Calculated properties

| Formula | Space group | System | Functional | Static dielectric constant κ |
|---|---|---|---|---|
| Al3InAs4 | P-43m | at 1.5 GPa | r²SCAN | 11.0 |